- Cu2CdSiS3Se(010) surface (Cm), 7.7 Å thick: r2SCAN meta-GGA surface energy γ 0.58 J m-2
- In2GaAlTe4(100) surface (I-42m), 16.6 Å thick: HISS (remark: doubtful: it includes the strain energy of another functional's geometry) surface energy γ 0.15 J m-2
- InAl2NP2(100) surface (I-4m2), 9.4 Å thick: DFT-LDA (remark: doubtful: it includes the strain energy of another functional's geometry) surface energy γ 0.83 J m-2
- BeTlBr3(001) surface (C2/m), 10.8 Å thick: HISS+SOC (remark: doubtful: it includes the strain energy of another functional's geometry) surface energy γ 0.02 J m-2
- SrIn8 (I4/mmm), (100) surface, 4.9 Å film: DFT-LDA (remark: doubtful: it includes the strain energy of another functional's geometry) surface energy γ 0.67 J m-2
- Nb4VGa3(101) surface (I4/mcm), 6.7 Å thick: DFT (PBEsol) surface energy γ 2.40 J m-2
- Au3Sb2(010) surface (Ibam), 17.0 Å thick: HSE06 hybrid DFT (remark: doubtful: it includes the strain energy of another functional's geometry) surface energy γ 0.39 J m-2
- MoFe4(110) surface (I4/m), 18.0 Å thick: r2SCAN meta-GGA (remark: doubtful: it includes the strain energy of another functional's geometry) surface energy γ 2.82 J m-2
- Mn4AlSnC2(11-20) surface (P-6m2), 5.9 Å thick: r2SCAN meta-GGA (remark: not the ground state; doubtful) surface energy γ 1.49 J m-2
- BaMgS2 (Pnma), (001) surface, 6.9 Å film: HSE06 hybrid DFT surface energy γ 0.54 J m-2
- Rb2AgNbS4 (Fddd), (100) surface, 4.4 Å film: r2SCAN+SOC (remark: doubtful: it includes the strain energy of another functional's geometry) surface energy γ 1.02 J m-2
- Ni2CuAl(100) surface (I-4m2), 7.1 Å thick: r2SCAN meta-GGA surface energy γ 2.18 J m-2
- HfTiNi2Si2(11-20) surface (R3m), 9.9 Å thick: MACE-MPA-0 (machine-learned potential) surface energy γ 2.04 J m-2
- Ti4IrCo(101) surface (P4/mmm), 11.5 Å thick: r2SCAN+rVV10 (remark: doubtful: it includes the strain energy of another functional's geometry) surface energy γ 2.79 J m-2
- IrPTe(001) surface (P2_13), 6.0 Å thick: HISS (remark: doubtful: it includes the strain energy of another functional's geometry) surface energy γ 1.29 J m-2
- LaRh2P2 (P4/nmm), (100) surface, 10.4 Å film: HISS (remark: doubtful: it includes the strain energy of another functional's geometry) surface energy γ 1.08 J m-2
- In4GaPAs4(010) surface (Cm), 8.4 Å thick: HSE06 hybrid DFT surface energy γ 0.55 J m-2
- Ti2InN(11-20) surface (P6_3/mmc), 6.1 Å thick: DFT (PBEsol) surface energy γ 2.01 J m-2
- ZrSnO4(010) surface (C2/c), 10.6 Å thick: DFT (PBEsol) surface energy γ 0.88 J m-2
- Cs4ZnAs2(11-20) surface (R-3m), 9.2 Å thick: HSE06 hybrid DFT surface energy γ 0.23 J m-2
- LuWO4(010) surface (P2/c), 11.0 Å thick: PET-OMat-S (machine-learned potential) surface energy γ 0.68 J m-2
- Mo3Cr(110) surface (P4/mmm), 6.5 Å thick: HSE06 hybrid DFT (remark: doubtful: it includes the strain energy of another functional's geometry) surface energy γ 3.37 J m-2
- Cs3F2Cl(10-10) surface (P-3m1), 11.4 Å thick: DFT-LDA (remark: doubtful: it includes the strain energy of another functional's geometry) surface energy γ 0.32 J m-2
- Fe2Co2Ge(0001) surface (R-3m), 12.4 Å thick: HSE06 hybrid DFT (remark: doubtful: it includes the strain energy of another functional's geometry) surface energy γ 2.42 J m-2
- IrCo3Ni(11-20) surface (R3m), 3.8 Å thick: DFT-LDA (remark: doubtful: it includes the strain energy of another functional's geometry) surface energy γ 3.41 J m-2
- LaCoN3 (P-1), (100) surface, 12.1 Å film: LDA+U (remark: doubtful: it includes the strain energy of another functional's geometry) surface energy γ 0.77 J m-2
- Ni4Al(001) surface (I4/m), 3.5 Å thick: DFT (PBEsol) surface energy γ 2.50 J m-2
- ScTiSi(001) surface (P4/nmm), 7.2 Å thick: vdW-DF-cx surface energy γ 1.33 J m-2
- TaIr5(100) surface (Cmmm), 7.7 Å thick: MACE-MPA-0 (machine-learned potential) surface energy γ 2.84 J m-2
- Zr2Sn(101) surface (I4/mcm), 10.9 Å thick: PET-OMat-S (machine-learned potential) surface energy γ 1.39 J m-2
- NbAu2Zn3(101) surface (P4/mmm), 8.3 Å thick: DFT (PBEsol) surface energy γ 1.49 J m-2
- tetragonal rutile SnO2(101) surface, 5.3 Å thick: r2SCAN meta-GGA surface energy γ 1.63 J m-2